Computed values

Compound & Case & Method & Remark & Free surface segregation energy E$_{seg}$ (bulk Ru substitutional reference, most stable site on either fracture surface, exothermic negative) [eV] \\
\hline
Mn solute at the (20$\bar{2}$1)[1$\bar{2}$10] symmetrical tilt grain boundary in hcp Ru & one solute per 0.72 nm² of boundary area & DFT-r2SCAN & not checked against measurements; the host has moments that may be an artifact & -0.90 \\